First-principles data

Within rev-vdW-DF2, cyclo[C(CHCH₂)CHCHCHCHCH]* + O* → cyclo[C(CHCH)CHCHCHCHCH]* + OH* on Ru(101̄1) is found to have a C-H separation at the saddle point for the dissociating bond of 1.60 Å, a H–O distance in the transition state, forming bond of 1.30 Å, a transition-state imaginary-mode wavenumber with immobile slab atoms, sign dropped of 1621 cm-1, a Bader charge on the adsorbate in the transition state (net) of -1.38 e and a ZPE correction to the forward barrier of -0.14 eV. *CHNH₂ → *CNH₂ + *H over Mo(111) was studied in rev-vdW-DF2, where its C-H separation at the saddle point for the dissociating bond equals 1.38 Å, its transition-state imaginary-mode wavenumber with immobile slab atoms, sign dropped equals 637 cm-1, its Bader charge on the adsorbate in the transition state (net) equals -0.97 e and its ZPE correction to the forward barrier equals -0.14 eV. Within rev-vdW-DF2, the reaction cyclo[CH2CHCHCHCH2CHCHCH]* → cyclo[CCHCH2CHCHCHCH2CH]* + H* on Rh(111) is found to have a C-H separation at the saddle point for the dissociating bond of 1.62 Å, a transition-state imaginary-mode wavenumber with immobile slab atoms, sign dropped of 787 cm-1, a Bader charge on the adsorbate in the transition state (net) of -0.28 e and a ZPE correction to the forward barrier of -0.16 eV. Within rev-vdW-DF2, the reaction cyclo[CH(O)CH2CH2CHCHCH2CH2CH]* → cyclo[CCH(O)CH2CH2CHCHCH2CH2]* + H* on Ir(111) is found to have a C-H separation at the saddle point for the dissociating bond of 1.59 Å, a transition-state imaginary-mode wavenumber with immobile slab atoms, sign dropped of 752 cm-1, a Bader charge on the adsorbate in the transition state (net) of -0.57 e and a ZPE correction to the forward barrier of -0.11 eV.